{"compound": "C2 Si1 W1 (11-20)", "space_group": "R3m", "system": "thickness t = 6.2 Å", "method": "PBE", "electron affinity [eV]": 4.6}
{"compound": "α-PbO", "space_group": "P4/nmm", "system": "sheet, 2 layers", "method": "RPBE", "electron affinity [eV]": 2.0}
{"compound": "Ga4AlP5", "space_group": "Imm2", "system": "(100) surface, 3.9 Å film", "method": "PBEsol", "electron affinity [eV]": 3.7}
{"compound": "orthorhombic perovskite lanthanum scandium oxide (100)", "system": "thickness t = 11.5 Å", "method": "r2SCAN+D3(BJ)", "electron affinity [eV]": 1.8}
{"compound": "Cd3ZnTe4", "space_group": "Cm", "system": "(010) surface, 11.3 Å film", "method": "PBEsol", "electron affinity [eV]": 3.7}
{"compound": "As4 Ga5 Sb1 (010)", "space_group": "Cm", "system": "thickness t = 6.1 Å", "method": "PBEsol", "electron affinity [eV]": 4.8}
{"compound": "B3 magnesium monoxide (110)", "system": "thickness t = 11.2 Å", "experiment": "MgO (Fm-3m): electron affinity 1 eV", "method": "r2SCAN+rVV10", "electron affinity [eV]": 2.3}
{"compound": "indium gallium aluminum phosphide In2GaAl2P5", "space_group": "R3m", "system": "(11-20) surface plane, thickness t = 6.0 Å", "method": "LDA", "electron affinity [eV]": 5.1}